DFT results

At the LDA level, a Ba dopant on a Rb site in monoclinic NbRbOBr4 (C2, monoclinic) (1 out of 4) shows a M_tot per cell of 0.957 μB and a highest spin magnetic moment among all atomic sites of 0.358 μB.

At the PBEsol+SOC level, a Ru dopant on a Nb site in monoclinic lanthanum niobate (doped with 25% ruthenium) shows a M_tot per cell of 1.03 μB, a highest spin magnetic moment among all atomic sites of 0.627 μB and a maximum absolute local orbital moment of 0.029 μB.

According to HSE06, a N dopant on an O site in trigonal OsRuSrO6 (P312, trigonal) (doped with 16.7% nitrogen) has a M_tot per cell of 1 μB and a highest spin magnetic moment among all atomic sites of 1.156 μB.

At the HLE17 level, a neutral O vacancy (site 2 of 5) in Ca2CrPO7 (Cm) (33-atom cell) shows a M_tot per cell of 2.994 μB and a highest spin magnetic moment among all atomic sites of 1.426 μB.

At the rVV10 level, a neutral Np vacancy in cubic Al3Np (Pm-3m, cubic) (supercell of 32 atoms) (remark: doubtful: the moment doesn't fit the electron count, so bands are partly filled on this k-mesh) shows a M_tot per cell of 4.352 μB and a highest spin magnetic moment among all atomic sites of 3.510 μB.

At the rVV10 level, P substituting for S (2-fold site) in PtGeS2Se (C2/m) (5% P) shows a M_tot per cell of 1 μB and a highest spin magnetic moment among all atomic sites of 0.410 μB.

According to r2SCAN+rVV10, Nb substituting for Th in K2BaThS4 (P2/m) (1 in 4) has a M_tot per cell of 1 μB and a highest spin magnetic moment among all atomic sites of 0.698 μB.

According to SOGGA, a neutral Ni vacancy (site 4 of 4) in Ni9In2Sb (P4/mmm) (48-atom cell) (remark: doubtful: the run may have ended in a false, metastable or unconverged electronic or spin state) has a M_tot per cell of 0.013 μB and a highest spin magnetic moment among all atomic sites of 0.001 μB.

According to PBEsol+SOC, Ir substituting for Si in α-cristobalite SiO2 (P41212) (1 in 8) (remark: doubtful: the moment doesn't fit the electron count, so bands are partly filled on this k-mesh) has a M_tot per cell of 2.75 μB, a highest spin magnetic moment among all atomic sites of 1.611 μB and a maximum absolute local orbital moment of 0.373 μB.

According to PBEsol, a neutral F vacancy (site 3 of 3) in a sheet of HfSn2F8 (supercell of 33 atoms) has a M_tot per cell of 1 μB and a highest spin magnetic moment among all atomic sites of 0.125 μB.

At the HISS level, a neutral Pd vacancy (site 3 of 5) in tetragonal Pd14CrTe (P4/mmm, tetragonal) (supercell of 32 atoms) (remark: doubtful) shows a M_tot per cell of 2.967 μB.

According to PBEsol, Ni substituting for Ag in AgAlTe2 (I-42d) (1 in 8) has a M_tot per cell of 1 μB and a highest spin magnetic moment among all atomic sites of 0.626 μB.

According to r²SCAN, a Zn dopant on an In site (site 1 of 2) in rhombohedral PbIn2Br6 (R3, rhombohedral) (1 out of 8) has a M_tot per cell of 1 μB and a highest spin magnetic moment among all atomic sites of 0.131 μB.

At the rVV10 level, a P dopant on an O site in CdI2-type nickel dioxide (1 out of 18) shows a M_tot per cell of 0.925 μB and a highest spin magnetic moment among all atomic sites of 0.214 μB.

According to r²SCAN, Ca substituting for Na (next to 4 F and 2 H) in Na4HF3 (Pm-3m) (1 in 16) (remark: doubtful) has a M_tot per cell of 0.009 μB and a highest spin magnetic moment among all atomic sites of 0.000 μB.

According to PBEsol+SOC, orthorhombic Mg8PSe7 (Imma, orthorhombic) (middle impurity pair) has a M_tot per cell of 1.997 μB, a highest spin magnetic moment among all atomic sites of 0.296 μB and a maximum absolute local orbital moment of 0.002 μB.